DFT results

When Cs2Zn3F8 (C2/m) is calculated with DFT (r2SCAN), the volume is 17.6 Å³ per atom.
We ran r2SCAN+rVV10, with independent particles on GdTiO3 (Pnma) (gap: own, wavelength: 193, period: 100, width: 30, height: 150) and found that its film's refractive index n at 193 nm is 2.26 and its film's extinction coefficient k at 193 nm is 0.78.
When ZrOTe (No. 129) is calculated with AMSET without the carriers' screening of phonons (r2SCAN's bands fitted to HSE06's, with spin-orbit coupling), the share of polar phonons in the pure crystal's scattering of holes at 900 K is 87 %, the ratio of the best axis's peak power factor with holes at 900 K by AMSET to the worst axis's at that doping is 10.8, the peak power factor with holes at 900 K by AMSET along the best axis is 47.3 μW/(cm K²), the conductivity with 10¹⁹ holes per cm³ at 900 K by AMSET is 25 S/cm and the mobility with 10¹⁹ holes per cm³ at 900 K by AMSET is 16 cm²/(V s).
When U$_{3}$O$_{7}$F (No. 38) is calculated with r2SCAN+U (remark: without scattering by spins), the lattice thermal conductivity along a at 300 K by the Boltzmann equation in r2SCAN+U is 12.18 W/(m K), the lattice thermal conductivity along b at 300 K by the Boltzmann equation in r2SCAN+U is 5.26 W/(m K), the lattice thermal conductivity along c at 300 K by the Boltzmann equation in r2SCAN+U is 4.41 W/(m K), the lattice thermal conductivity in its best direction at 300 K by the Boltzmann equation in r2SCAN+U is 12.18 W/(m K) and the mean lattice thermal conductivity with one isotope of each element at 300 K by the Boltzmann equation in r2SCAN+U is 7.29 W/(m K).
When SrCa4O5 (C2/m) is calculated with DFT (r2SCAN), the bulk modulus is 110 GPa.
When a (010)-oriented orthorhombic dicadmium stannate surface is calculated with DFT (r2SCAN), the surface energy is 1.09 J/m².
When ordered Ge$_{0.125}$Si$_{0.875}$ (No. 215) is calculated with phonons at Γ and the response to a field (r2SCAN), the static permittivity, as AMSET was given it is 12.0.
We ran hybrid DFT (HSE06) on β-zinc diphosphide (No. 14) and found that its lattice thermal conductivity in its best direction at 300 K by the Boltzmann equation in HSE06 is 19.65 W/(m K) and its rise in the lattice thermal conductivity in HSE06 at 300 K with one isotope of each element is 2.8 %.